Ga5P3NAs (Cm) by PET-MAD-S 1.6 (machine-learned potential) -> V/N 18.6 Å³/atom
Ti2ZnSn (Pmmm), neutral Sn vacancy, 32-atom cell, from the pure elements by PET-OMAD-S (machine-learned potential) -> E_f 2.13 eV